{"compound": "AlN", "system": "Vac_N–B_Al complex, M_tot = 0 μ_B at q = +3, M_tot = 1 μ_B at q = +2", "method": "HSE06", "remark": "such values missed their lab check", "emission linewidth at 0 K for electron capture by the +3 charge state [eV]": 0.55}
{"compound": "α-quartz GeO2", "system": "N_O defect, total magnetic moment 1 μB for q = +2 and 2 μB for q = +1, metastable configuration at q = +1", "method": "HSE06", "remark": "it has rearranged away from the named sites; the same atoms are lower as another defect", "mass-weighted atomic displacement between the relaxed +2 and +1 charge states [amu^½ Å]": 7.68, "max. atomic displacement, +2/+1 [Å]": 0.42}
{"compound": "MgO", "system": "Fe_Mg defect, charge 0, spin 2, about C2h symmetry, nucleus: Mg with 6 O at 2.06 to 2.11 Å, 4.21 Å from the atom with the most spin, mean of 4 alike", "method": "HSE06", "remark": "the isotropic part lacks core polarization", "smallest-magnitude principal value of the ²⁵Mg hyperfine tensor [MHz]": -0.37, "²⁵Mg HFC principal component Aii (middle in magnitude) [MHz]": -0.37, "largest-magnitude principal value of the ²⁵Mg hyperfine tensor [MHz]": -0.66}
{"compound": "hexafluorobutadiene adsorbed on α-cristobalite SiO2(101) with 4.9 F per nm²", "system": "coverage 0.61 per nm², intact", "method": "RPBE-D3//r2SCAN+rVV10", "remark": "not checked against measurements", "adsorption energy E_ads (negative = exothermic) [eV]": -0.29}
{"compound": "amorphous InGaZnO_x (In/Ga/Zn molar ratio 2/1/3)", "system": "Zn atom (bonded to 4 O at 1.95 to 2.04 Å), quenched sample no. 6, free of defects", "method": "r2SCAN with semicore states", "remark": "such values missed their lab check; a learned potential made the glass", "C_Q (e²qQ/h) of ⁶⁷Zn [MHz]": 20.6}
{"compound": "bixbyite In2O3", "space_group": "Ia-3", "system": "Hf on In's site next to Zn on In's site, charge +1, spin 1/2, on the In site with 6 O at a mean 2.19 Å and the In site with 6 O at a mean 2.19 Å, about C1 symmetry, nucleus: O with 1 Zn at 2.06 Å and 3 In at 2.24 to 2.34 Å, 2.6 Å from the atom with the most spin", "method": "HSE06", "remark": "a lower, rearranged state exists", "atomic p spin population ρp (PAW sphere) [electrons]": 0.303}
{"compound": "non-crystalline Ga-Zn oxide of metal composition Ga:Zn = 1:5", "system": "Zn atom (bonded to 4 O at 1.91 to 2.30 Å), quenched sample no. 7, free of defects", "method": "LAK on r2SCAN geometries", "remark": "such values missed their lab check; a learned potential made the glass", "C_Q (e²qQ/h) of ⁶⁷Zn [MHz]": 27.9}
{"compound": "NiAl", "space_group": "Pm-3m", "system": "randomly placed B atoms on Al sites, 6.1 per 100 lattice sites, or 12% of the Al sites, atoms at rest, averaged over directions", "method": "r2SCAN + Kubo-Greenwood on PBEsol geometries", "remark": "many defects may have changed form on relaxing", "ρ_res [μΩ-cm]": 37.2, "concentration-normalised residual resistivity of the defects [μΩ cm per % of sites]": 6.1}
{"compound": "corundum (Al2O3)", "system": "O_i–Ga_Al complex, charge -1, spin 1/2, about C1 symmetry, nucleus: O with 4 Al at 1.83 to 1.99 Å, 2.18 Å from the atom with the most spin", "method": "PBEsol on HSE06 geometries", "remark": "this charge is never the stable one", "isotropic ¹⁷O hyperfine constant A_iso [MHz]": -27.4, "¹⁷O anisotropic hfi parameter (A∥ − a)/2 [MHz]": -8.32, "¹⁷O CQ [MHz]": 1.86, "local spin population from Voronoi analysis [electrons]": 0.048}
{"compound": "ZrCp(NMe2)3 adsorbed on a free monolayer of MoS2, with one top S in 16 missing", "system": "coverage 0.72 per nm², intact", "method": "rev-vdW-DF2//r2SCAN+rVV10", "remark": "not checked against measurements; the gap nearly closes, so it's sensitive to the cell and method", "adsorption energy E_ads (negative = exothermic) [eV]": -0.82}
{"compound": "InGaZnO4 (amorphous)", "system": "O atom (bonded to 1 Ga and 2 Zn; 3.73 Å from the defect) at an O vacancy with one H 2.3 Å away (charge -1; as H on metal; the missing O was bonded to 3 In and 1 Ga; the metals nearest to the vacant site are In at 1.9 Å, In at 1.9 Å, Ga at 2.1 Å, In at 2.6 Å and Ga at 3.6 Å)", "method": "r2SCAN", "remark": "not checked against measurements; a learned potential made the glass; it may ionize in a larger cell; metals trap two of the electrons, and in HSE06 such forms are almost never as stable as charge +1; without the cell's charged background, about 0.2 eV higher per unit of positive charge; with the core hole its sign may differ", "initial-state O 1s core-level binding energy shift relative to the O average in the defect-free film [eV]": -0.58, "initial-state ΔBE(O 1s) vs. the same atom without the defect [eV]": -0.04}
{"compound": "sphalerite-structure AlN:(Be,Zr) with 16.7 at.% Be and 16.7 at.% Zr relative to all cations", "system": "cell and ions relaxed to zero stress, single Al32Be8Zr8N48 SQS cell", "method": "r2SCAN", "remark": "not checked against measurements; sensitive to the k-mesh or electronic state", "total energy difference with respect to the wurtzite phase [meV per formula unit]": 61.5}